Calculated properties

HSE run on Sb-for-B substitution in a suspended h-BN monolayer (remark: depends on the cell's size; a lower bound, as the guest's own compounds aren't counted; not checked against measurements) finished: uncharged-defect formation energy (B-rich, μ_Sb from solid Sb) = 4.73 eV, uncharged-defect formation energy (N-rich, μ_Sb from solid Sb) = 2.06 eV
rev-vdW-DF2 run on F on S's site in free-standing monolayer 2H-MoS2 (remark: not checked against measurements) finished: formation energy of the neutral defect, referenced to F2 gas and α-S = -0.40 eV